Compound & Symmetry & Method & Cell length a [Å] & b lattice parameter [Å] & Cell length c [Å] & Mass density [g/cm3] & Mean nearest-neighbour (NN) spacing [Å] & Shortest O nearest-neighbour distance [Å] \\
\hline
Ca2MgO3 & Immm & r2SCAN & 3.237 & 4.675 & 9.793 & 3.417 & 2.243 & 2.195 \\